First-principles data

Sr4Pd8As4BiSbP2 (I4mm) was studied in PBEsol (remark: doubtful: it includes the strain energy of another functional's geometry), where its mixing energy relative to Sr₂Pd₄As₂SbP and Sr₂Pd₄As₂BiP in the P4mm structure equals 1.213 meV per atom.